Calculated properties

C at the symmetric [1-210] tilt grain boundary with (10-11) boundary plane in hcp Ru, most stable site, one solute atom per 0.66 nm²; r2SCAN; shortest C–Ru interatomic distance involving the solute 1.99 Å; Bader charge of the C solute -0.86 e; carbon solute atomic volume from Voronoi analysis 8.7 Å³
interstitial C at the Si-terminated CoSi2(111)/Ru(0001) coincidence interface, most stable site, one solute atom per 0.86 nm², matched at 7:13 surface cells, rotated by 5.2°, Ru strained by 2% and 2%; r2SCAN (remark: an idealized interface, with no sites tried inside the Ru); shortest C–Ru interatomic distance involving the solute 1.96 Å; Bader charge of the C solute -0.89 e; carbon solute atomic volume from Voronoi analysis 8.4 Å³